Computed values

| Crystal | Space group | System | Functional | Result |
|---|---|---|---|---|
| NaNi2AlO6 | Cm, No. 8 | NM calculation | r2SCAN+rVV10 | density 4.42 g/cm³; cohesive energy 4.88 eV/atom |
| Np2BrCl7 | P1, No. 1 | - | r2SCAN+rVV10 | density 5.23 g/cm³; energy above competing phases 2 meV/atom; cohesive energy 4.16 eV/atom |
| Ge(TeO3)2 | P21/c, No. 14 | - | r2SCAN+rVV10 | density 5.27 g/cm³; energy above competing phases 7 meV/atom; cohesive energy 4.28 eV/atom |
| SrMnP | P4/nmm | - | r2SCAN+rVV10 | density 3.95 g/cm³; cohesive energy 3.88 eV/atom; states at Fermi level 0.30 per eV per atom |
| RaLaMn2O6 | P4/mmm, No. 123 | - | r²SCAN | density 7.79 g/cm³; energy above competing phases 42 meV/atom; cohesive energy 5.64 eV/atom; states at Fermi level 0.10 per eV per atom |
| LiAgBaF6 | I-4, No. 82 | - | r2SCAN+rVV10 | density 4.59 g/cm³; energy above competing phases 105 meV/atom; cohesive energy 3.97 eV/atom |
| Pt7Pb | I4/mmm, No. 139 | - | r²SCAN | density 20.16 g/cm³; energy above competing phases 57 meV/atom; cohesive energy 5.34 eV/atom; states at Fermi level 1.07 per eV per atom |
| Ac2CuFeO6 | R-3 | - | r2SCAN+U | density 9.04 g/cm³; energy above competing phases -8 meV/atom |
| ScCo2C2 | P63/mmc, No. 194 | - | r²SCAN | density 6.19 g/cm³; energy above competing phases 53 meV/atom; cohesive energy 5.97 eV/atom; states at Fermi level 0.61 per eV per atom |
| Cs2TlPCl6 | Fm-3m, No. 225 | - | r²SCAN | density 3.73 g/cm³; energy above competing phases 34 meV/atom; cohesive energy 2.89 eV/atom |
| CdFe2CrO6 | P1, No. 1 | - | r2SCAN+U | density 5.78 g/cm³; energy above competing phases 74 meV/atom |
| Rb2ZnOS | Cmc21, No. 36 | - | GGA-PBE | density 3.45 g/cm³; energy above competing phases 58 meV/atom; cohesive energy 2.89 eV/atom |
| HfNi3Au2 | R3m | - | r²SCAN | density 14.61 g/cm³; energy above competing phases 14 meV/atom; cohesive energy 4.86 eV/atom; states at Fermi level 0.52 per eV per atom |
| Li2CoGe | F-43m, No. 216 | - | r²SCAN | density 4.70 g/cm³; energy above competing phases 111 meV/atom; cohesive energy 3.11 eV/atom |
| ZrAs2 | Pnma | - | r²SCAN | density 6.95 g/cm³; energy above competing phases -71 meV/atom; cohesive energy 4.77 eV/atom; states at Fermi level 0.12 per eV per atom |
| Na2Li2CaP2 | R-3m, No. 166 | - | r²SCAN | density 1.97 g/cm³; energy above competing phases 25 meV/atom; cohesive energy 2.84 eV/atom |
| CsMgSb | P63/mmc, No. 194 | - | r²SCAN | density 3.75 g/cm³; energy above competing phases 121 meV/atom; cohesive energy 2.27 eV/atom |
| AcCl2F | P63/mmc, No. 194 | - | r2SCAN+rVV10 | density 5.26 g/cm³; energy above competing phases 39 meV/atom; cohesive energy 5.29 eV/atom |
| Ca5Mn4O10 | C2, No. 5 | - | r2SCAN+U | density 4.00 g/cm³ |
| MnCr3S5Br | Cm, No. 8 | - | r²SCAN | density 3.97 g/cm³; energy above competing phases 70 meV/atom; cohesive energy 4.01 eV/atom |
| Co2Cr3RhS8 | R-3m, No. 166 | - | r²SCAN | density 4.36 g/cm³; energy above competing phases 7 meV/atom; cohesive energy 4.35 eV/atom |
| SmHoIn2O6 | Amm2, No. 38 | - | rev-vdW-DF2 | density 8.35 g/cm³ |
| CsAu3Se2 | P-3m1, No. 164 | - | r2SCAN+rVV10 | density 8.33 g/cm³; energy above competing phases -1 meV/atom; cohesive energy 3.41 eV/atom |
| Ba2Mo5O8N | P4/mmm, No. 123 | - | r²SCAN | density 7.35 g/cm³; cohesive energy 5.85 eV/atom; states at Fermi level 0.415 per eV per atom |